| Crystal | Symmetry | Case | Functional | Remark | Electron work function [eV] |
|---|---|---|---|---|---|
| Fe<sub>5</sub>AlSi<sub>4</sub> | P4/mmm, no. 123 | (101) surface, 10.8 Å thick film | r2SCAN | doubtful | 4.46 |
| YPt4Ge | - | (001) film, about 14 Å thick (on the ordered crystal's own axes), with Lu for the outermost Y | WC | - | 3.83 |
| TaW<sub>2</sub>Mo<sub>2</sub> | R-3m, no. 166 | (0001) surface, 9.1 Å thick film | HSE03 | - | 4.13 |
| La<sub>3</sub>In<sub>2</sub>Ga | P-3m1, no. 164 | (10-10) surface, 9.4 Å thick film | r2SCAN | - | 3.04 |
| Sc<sub>3</sub>Ag<sub>2</sub>Ga<sub>4</sub> | C2/m, no. 12 | (001) surface, 7.3 Å thick film | r2SCAN+rVV10 | - | 4.29 |
| SrPt<sub>2</sub>SnAs | P2<sub>1</sub>/m, no. 11 | (010) surface, 4.5 Å thick film | PBEsol | - | 3.52 |
| Ti<sub>4</sub>Fe<sub>5</sub>Ga | P4/mmm, no. 123 | (110) surface, 8.2 Å thick film | r2SCAN | doubtful | 4.49 |
| MgSnAt4 | - | neutral Sn vacancy in a sheet, 36-atom cell | r2SCAN | - | 5.63 |
| MgHf<sub>2</sub>Ir<sub>3</sub> | P4/mmm, no. 123 | (101) surface, 15.0 Å thick film | MS0 | - | 3.64 |
| Co<sub>2</sub>AgCu | R3m, no. 160 | (11-20) surface, 5.2 Å thick film | HSE12s | doubtful: the cells may be in different spin or electronic states, so their differences needn't come from the stated change | 4.16 |
| ScPtCu | I4mm, no. 107 | (100) surface, 8.4 Å thick film | PBEsol | - | 3.87 |
| La<sub>6</sub>Ag<sub>2</sub>Zn | P-3m1, no. 164 | (10-10) surface, 14.1 Å thick film | r2SCAN+rVV10 | - | 2.85 |
| BaAu<sub>3</sub>Ge | I4mm, no. 107 | (100) surface, 4.7 Å thick film | r2SCAN+SOC | - | 3.45 |
| Nb<sub>6</sub>CN<sub>2</sub> | - | (10-10)-oriented slab, approximately 9 Å thick, indexed in the unit cell of the ordered structure | HSE06 | - | 3.49 |
| HfPt<sub>2</sub>Cu | - | (100)-oriented slab, thickness ≈ 8 Å, indexed as {110} in the underlying tetragonal cell | MS-B86bl | - | 4.51 |
| SnGeSe<sub>3</sub> | P-31m, no. 162 | two-dimensional crystal, layer count 2 | HSE06 | - | 5.27 |
| Li<sub>4</sub>CuNBr<sub>2</sub> | Immm, no. 71 | (100) surface, 5.5 Å thick film | r2SCAN+D4 | - | 3.50 |
| Zr<sub>3</sub>FeAl<sub>3</sub>Si<sub>2</sub> | P-62m, no. 189 | (10-10) surface, 5.7 Å thick film | r2SCAN | - | 3.65 |
| LaAgSb<sub>2</sub> | P4/nmm, no. 129 | (100) surface, 4.4 Å thick film | WC | - | 4.31 |
| RhPdAs | P4/nmm, no. 129 | (100) surface, 9.6 Å thick film | HSE06 | - | 4.80 |
| ScHfIrCu | F-43m | (110) surface, 9.1 Å film | vdW-DF-cx | - | 3.36 |
| Ta<sub>4</sub>GaGeC<sub>2</sub> | P-6m2, no. 187 | (11-20) surface, 6.3 Å thick film | r2SCAN+SOC | - | 4.01 |
| Mn2YPN (100) | Cmcm, no. 63 | film 5.4 angstroms in thickness | PBEsol | - | 3.90 |
| Ta3Mn | P4/mmm | (110) surface, 6.6 Å film | BEEF-vdW | - | 4.77 |